First-principles data

At the r2SCAN level, Sr5LaMg6 (space group Immm) shows an interband ε2 (0.5 eV) of 76, an interband ε2 (0.75 eV) of 38, an interband ε2 (1 eV) of 19, an interband ε2 (1.25 eV) of 13, an interband ε2 (1.5 eV) of 12 and an interband ε2 (2 eV) of 12. According to r2SCAN, CrAlB4 (space group Immm) has an interband ε2 (3 eV) of 12 and an interband ε2 (5 eV) of 12.